The reaction O-[C3H9Si]* + HfCp(OMe)3 → O-Hf(C5H5)(OMe)2* + [C3H9Si]OMe (HfCp(OMe)3 = (cyclopentadienyl)trimethoxohafnium) at a full inhibitor layer of (dimethylamino)trimethylsilane (bound by SiMe3(NMe2) + H* → SiC3H9* + C2H7N; 2.8 per nm²), less one molecule per cell, on a-SiO2 with an OH site density of 4.1 sites/nm² (lateral cell area 1.45 nm², under 10 Pa of gas) was studied in transition-state theory on optB88-vdW//r²SCAN+rVV10 (remark: not checked against measurements; an unconfirmed saddle; one patch of a glass that a learned potential made; the separated products may be too high; the slab has a lower form; with estimated vibrations), where its common logarithm of the net per-site reaction rate in s⁻¹ at 150 °C, competition from other reactions ignored equals -16.3, its common logarithm of the net per-site reaction rate in s⁻¹ at 250 °C, competition from other reactions ignored equals -14.2 and its common logarithm of the net per-site reaction rate in s⁻¹ at 350 °C, competition from other reactions ignored equals -12.8.